First-principles data

With PBEsol, we obtain for corundum-type In2O3 [R-3c] (-2.4% biaxial strain in the (0001) plane) a lowest optical-branch frequency at the BZ center (negative for an imaginary mode) of 123.4 1/cm.
With GFN1-xTB (tight binding), we obtain for cubic GeSi7 [P-43m] (uniaxial strain ε = -2% along [111]) a lowest optical-branch frequency at the BZ center (negative for an imaginary mode) of 96.51 1/cm.
With PBEsol, we obtain for tetragonal Al2Ga [I4/mmm] (under 4 GPa) a lowest optical-branch frequency at the BZ center (negative for an imaginary mode) of 109.3 1/cm.
Calculations on tetragonal AuLi2 [I4/mcm] with PBEsol yield a lowest optical-branch frequency at the BZ center (negative for an imaginary mode) of 71.89 1/cm.
Calculations on tetragonal GeS2SiZr2 [P-4m2] (under biaxial strain of +1.6% in the (001) plane, other dimensions fixed) with PET-OMat-S (machine-learned potential) yield a lowest optical-branch frequency at the BZ center (negative for an imaginary mode) of 122.0 1/cm.
With EAM (force field), we obtain for rhombohedral CoFeNi2 [R-3m] a lowest optical-branch frequency at the BZ center (negative for an imaginary mode) of 88.30 1/cm.
Calculations on trigonal Al2AsGaSb2 [P3m1] (under biaxial strain of -2.25% in the (0001) plane, other dimensions fixed) with LDA yield a lowest optical-branch frequency at the BZ center (negative for an imaginary mode) of 43.20 1/cm.
Calculations on rhombohedral Sb [R-3m] (+2% biaxial strain in the (0001) plane, other dimensions held) with SevenNet-0 (machine-learned potential) yield a lowest optical-branch frequency at the BZ center (negative for an imaginary mode) of 90.11 1/cm.
Calculations on orthorhombic O5Ta2 [Cmmm] (under biaxial strain of +2.25% in the (001) plane) with PET-MAD-S 1.6 (machine-learned potential) yield a lowest optical-branch frequency at the BZ center (negative for an imaginary mode) of -118.4 1/cm.
With MACE-MPA-0 (machine-learned potential), we obtain for CdSc2O4 [Fd-3m] (on the lattice of CdIn2O4) a lowest optical-branch frequency at the BZ center (negative for an imaginary mode) of 101.8 1/cm.
With SevenNet-0 (machine-learned potential), we obtain for tetragonal Ba2O6PbZr [P4/mmm] a lowest optical-branch frequency at the BZ center (negative for an imaginary mode) of -71.61 1/cm.
Calculations on monoclinic GaPRu2 [P21] with MACE-MPA-0 (machine-learned potential) yield a lowest optical-branch frequency at the BZ center (negative for an imaginary mode) of 112.1 1/cm.
With PBE, we obtain for hexagonal RhSn [P63/mmc] a lowest optical-branch frequency at the BZ center (negative for an imaginary mode) of 135.7 1/cm.
With PBE, we obtain for a nanosheet of InSSbTe2 (with the lattice vectors of BiSbSTe2) a lowest optical-branch frequency at the BZ center (negative for an imaginary mode) of 22.69 1/cm.
With Stillinger-Weber (force field), we obtain for tetragonal Hg2SSe [P-4m2] a lowest optical-branch frequency at the BZ center (negative for an imaginary mode) of 69.81 1/cm.
Calculations on tetragonal AgCl2Cu [P-4m2] with GFN1-xTB (tight binding) (remark: doubtful: it relaxed to a cell whose proportions differ from the given one's by over 8%) yield a lowest optical-branch frequency at the BZ center (negative for an imaginary mode) of 59.08 1/cm.
With SevenNet-0 (machine-learned potential), we obtain for rutile O2Sn (uniaxial strain ε = -1.5% along [001]) a lowest optical-branch frequency at the BZ center (negative for an imaginary mode) of 106.5 1/cm.
Calculations on 1T-HfS2 [P-3m1] with PBE+D3(BJ) yield a lowest optical-branch frequency at the BZ center (negative for an imaginary mode) of 152.0 1/cm, an average high-frequency dielectric constant of 9.034 and a long-wavelength refractive index n∞ averaged over polarisation directions of 3.006. When it is measured, the electronic permittivity is 6.2 (in the basal plane, infrared reflectivity) and the refractive index is 2.49.
Calculations on tetragonal Co12MoNb3 [P4/mmm] with SevenNet-0 (machine-learned potential) yield a lowest optical-branch frequency at the BZ center (negative for an imaginary mode) of 87.81 1/cm.
Calculations on trigonal AlB3In2N6 [P31m] with PBEsol (remark: doubtful) yield a lowest optical-branch frequency at the BZ center (negative for an imaginary mode) of -35.70 1/cm.
With PBE, we obtain for tetragonal S2Si (uniaxial strain ε = -1.5% along [100]) a lowest optical-branch frequency at the BZ center (negative for an imaginary mode) of 115.9 1/cm.
Calculations on trigonal Al2Ge2La [P-3m1] (under biaxial strain of -1.5% in the (0001) plane) with PBE yield a lowest optical-branch frequency at the BZ center (negative for an imaginary mode) of 95.65 1/cm.
With LDA, we obtain for cubic AlGaNi2 [Fm-3m] a lowest optical-branch frequency at the BZ center (negative for an imaginary mode) of 168.6 1/cm.
Calculations on trigonal Ge2Sc2Te5 [P-3m1] (under biaxial strain of +2.4% in the (0001) plane, other dimensions fixed) with rVV10 yield a lowest optical-branch frequency at the BZ center (negative for an imaginary mode) of -57.76 1/cm.